DFT results

compound	symmetry	case	theory	remark	result
Ru	P63/mmc, #194	substitutional K dopant (KRu)	optB86b-vdW on r2SCAN geometries	not checked against measurements	dissolution energy of K, referenced to bulk K 6.31 eV
aqueous reaction Si(OH)3-OH + H3PO4 (Si-O bond cleavage)	-	1 further explicit water, etchant at 1 mol/L, associative path	PBE0-D3(BJ)/SMD//B3LYP-D4	this method missed its lab check	ΔG‡(25 °C, largest rise from reactants or any earlier minimum) 51.4 kJ/mol; log10 of the reaction rate per bond in 1/s from the Eyring equation at 25 °C with 1 M etchant 3.8
single In atom on S-deficient freestanding monolayer 1T-ZrS2, with a closest pair of S atoms removed from the top and bottom surfaces	-	at the transition state for passing through	r2SCAN+rVV10	-	nearest-neighbor In–S distance 2.83 Å
free-standing (11-20) La2O3 slab (hexagonal, P-3m1) comprising 8 cation layers	-	indexed on a 3.9 × 3.9 × 6.1 Å cell, with 4 H2O taken up on each face per 41 Å² cell	r2SCAN+rVV10	not checked against measurements; some molecules are loosely bound and turn easily; sensitive to the arrangement of H	interlayer spacing between cation layers 1 and 2 (numbered from the surface with the higher vacuum level) 2.028 Å; interlayer spacing between cation layers 2 and 3 (numbered from the surface with the higher vacuum level) 1.952 Å; interlayer spacing between cation layers 3 and 4 (numbered from the surface with the higher vacuum level) 1.976 Å; interlayer spacing between cation layers 4 and 5 (numbered from the surface with the higher vacuum level) 1.953 Å; interlayer spacing between cation layers 5 and 6 (numbered from the surface with the higher vacuum level) 1.978 Å; interlayer spacing between cation layers 6 and 7 (numbered from the surface with the higher vacuum level) 1.953 Å
reaction Rh(CH2CHCH2)(CO)2* → Rh(CH2CHCH)(CO)2* + H* on Si-terminated MnP-type RhSi(011) (axes b < a < c) precovered with 12.6 H per nm²	-	1.58 nm² cell	harmonic transition-state theory on r2SCAN+rVV10//rev-vdW-DF2	the same calculation in rev-vdW-DF2 missed its lab check on clean surfaces' barriers; the layer rearranges into a higher form than its reference, and a lower one may exist; may be too fast, as any rise to the separated fragments isn't counted	log10(k1/s⁻¹), forward step, T = 200 °C -6.8; log10(k1/s⁻¹), forward step, T = 300 °C -3.2; log10(k1/s⁻¹), forward step, T = 400 °C -0.6; log10 of the probability of reaction per impinging gas molecule at 300 °C, provided the layer does not block it -8.2
CH3CH(CH3)CH3(ads) → CH3CH(CH2)CH3(ads) + H(ads) on Al-terminated D023-ZrAl3(110)	-	-	harmonic transition-state theory on rev-vdW-DF2	this method missed its lab check on barriers	log10(k1/s⁻¹), forward step, T = 200 °C -1.5; log10(k1/s⁻¹), forward step, T = 300 °C 0.8; log10(k1/s⁻¹), forward step, T = 400 °C 2.4; log10 of the reverse rate constant in s⁻¹ at 300 °C, per site at unit coverages 2.2; log10 γ at 300 °C, γ = reaction probability per gas-surface collision -11.4
Co	P63/mmc, #194	unsupported (11-20) film with a thickness of 1.1 nm, made, 9 atomic layers, 300 K, current along [0001]	PBEsol	not checked against measurements; a lower magnetic state may have been missed	width-normalised Sharvin conductance GSh/W 14.9 G₀/nm; Sharvin conductance per unit area 1.05 ×10¹⁵ S/m²; per-area ballistic conductance ratio (G/A)/(G/A)_bulk 0.754; σ/σ_bulk (same constant τ) 0.762; G↑/(G↑ + G↓) in the ballistic limit (↑ = majority spin) 43 %
a-Y2Si2O7	-	one N2 molecule	rev-vdW-DF2 on r2SCAN+rVV10 geometries	not checked against measurements; a learned potential made the glass; in some cells a lower path may be missing	median permeation activation energy EP (5 cells, maximum along the most favorable pathway through the glass, measured from the free gas) 3.24 eV; median diffusion activation energy ED (5 cells, maximum along the most favourable pathway through the glass, measured from the most stable site) 2.63 eV
H-terminated Si(100)-(2×1) (one H per dimer atom)	-	band of the C-C stretch of CH bonded to two C and Ru (mixed with the bend of CH bonded to two C and Ru; the 3rd highest in wavenumber of 3 such; 2 modes per cell) at the reacting site after the step Si-H* + Ru(EtCp)(dmpd) → Si-Ru(EtCp)* + Hdmpd (dmpd = 2,4-dimethylpentadienyl), 1.2 nm² cell	PBEsol	not checked against measurements; the product may have lower forms; rough, from few k-points	IIR per cell (in-plane, x + y) 20 km/mol
Mo3Al	Pm-3n	interstitial B, most stable site, B next to 5 Mo and 2 Al	r2SCAN	-	B Bader charge -1.27 e; B Bader volume 10.5 Å3
amorphous In-Ga-Zn-O (In:Ga:Zn = 5:1:6)	-	O atom (neighbours In at 2.03 Å (which has 5 O), In at 2.05 Å (5 O), In at 2.24 Å (6 O)), defect-free, quenched sample 6, 1 eV broadening, energy scale calibrated to ZnO's measured peak	r2SCAN with a full core hole	not checked against measurements; a learned potential made the glass	O K-edge XAS peak cross-section (1st of 3 peaks) 0.89 Mb; O K-edge XAS peak cross-section (peak 2 of 3) 0.80 Mb; absolute height of the 3rd of 3 oxygen K-edge absorption peaks 0.35 Mb
a-SrTiO3	-	reaction Sr-O + H2 → Sr-H + H-O of one molecule with one Sr-O bond, at one 2.55 Å bond picked for a low transition state, with the attacked Sr bonded to 8 O, and the leaving O to 2 Ti and 2 Sr at angles of 99°, 118° and 155° to the bond	r2SCAN on r2SCAN+rVV10 geometries	not checked against measurements; a learned potential made the glass; other bonds change too; the search is unsure in glasses with a metal	insertion energy of the intact molecule from the gas phase to a site beside the bond in the empty glass 0.41 eV
non-crystalline InGaZnO4 formed by cooling at 3 kelvin per picosecond	-	O atom (bonded to 2 In and 2 Ga; 2.99 Å from the defect) at interstitial H (charge -1; as H on metal; nearest metals In at 1.8 Å, Zn at 2.5 Å, Ga at 2.9 Å, In at 3.1 Å and Ga at 3.1 Å)	LAK on r2SCAN geometries	such values missed their lab check; a learned potential made the glass; usually not the lowest form at this charge; includes a lasting rearrangement of the glass	C_Q(¹⁷O) 3.25 MHz
GaMe3 adsorbed on bare β-Si3N4(10-10)	-	coverage 0.76 per nm², reacted: split into GaCH3 (on N) and 2 × CH3 (on Si), 2 Ga-C bonds opened	HSE06-D3//r2SCAN+rVV10	not checked against measurements; other products may be lower	reactive adsorption energy from the gas (negative if exothermic) -7.56 eV
a single Cr adatom on monolayer h-BN	-	-	transition-state theory on rev-vdW-DF2	the same calculation in r2SCAN+rVV10 missed its lab check on barriers; the prefactor is assumed, and may be tenfold off; only a scale, as the barrier is under 3 kT	adatom hop rate per path along the easy diffusion direction at 25 °C 3.9e+12 s⁻¹; adatom hop rate per path along the easy diffusion direction at 100 °C 5.4e+12 s⁻¹; adatom hop rate per path along the easy diffusion direction at 250 °C 8.4e+12 s⁻¹; adatom hop rate per path along the easy diffusion direction at 400 °C 1.1e+13 s⁻¹
clean Ag(111) surface	-	surface Ag atom (bonded to 9 Ag, and to Cl of the adsorbate; level with the adsorbate-free surface's top heavy atom; one of 3 alike) beside the adsorbed product of the step TiCl4 → TiCl3* + Cl*, coverage 0.87 per nm²	r2SCAN ΔSCF on r2SCAN+rVV10 geometries	its lab check passed, but had no case like this; the product may have lower forms	Ag 3d5/2 binding energy (referenced to the Fermi level, calibrated to one measured line) 368.09 eV; ΔEB(Ag 3d5/2) relative to the substrate line -0.22 eV; initial-state contribution to the substrate-referenced silver 3d5/2 binding-energy shift -0.38 eV; final-state contribution to the Ag 3d5/2 core-level shift relative to the substrate peak 0.16 eV